Computed values

pristine (-111) facet of m-ZrO2, surface Zr atom (bonded to 6 O, and to O of the adsorbate; 0.8 Å below the adsorbate-free surface's top heavy atom; one of 2 alike) beside intact adsorbed HCOOH, coverage 0.75 × 10¹⁴ cm⁻² by r²SCAN+rVV10 (remark: at best metastable, as a reacted form is lower) -> shortest Zr-O bond distance 1.99 Å, largest bond length d(Zr–O) 2.50 Å, distance from surface Zr to the bonded O atom of the adsorbate 2.29 Å
HO2⁻ formation by electron attachment to gas-phase H2O2 with loss of a neutral hydrogen atom, parent molecule: hydrogen peroxide by ωB97M-V//ωB97X-D3(BJ) (remark: not checked against measurements) -> 0 K thermochemical threshold energy 2.67 eV
t-phase HfO2 (space group P42/nmc), polar-phase (001) in-plane lattice, ε∥ = -2%, this phase in its lowest-energy epitaxial orientation by LDA (remark: not checked against measurements) -> average ion-clamped dielectric constant ε∞ 5.23
Ca–I bond cleavage on electron attachment to gas-phase CaI giving I⁻ and neutral Ca by ωB97M-V//ωB97X-D3(BJ) (remark: not checked against measurements) -> 0 K thermochemical threshold energy -0.33 eV